formula; symmetry; functional; remark; enthalpy of mixing ΔH_mix from the P4/mmm end members TiNb2Ru3 and TiNb2Ni3 [meV atom⁻¹]
Ti2Nb4NiRu5; I4/mmm; PET-OMat-S (machine-learned potential); doubtful: the cell and its end members may not have kept one structure; -9.713
TiNb2Ni2Ru; #139; DFT-PBEsol; doubtful: the cell and its end members may not have kept one structure; -9.157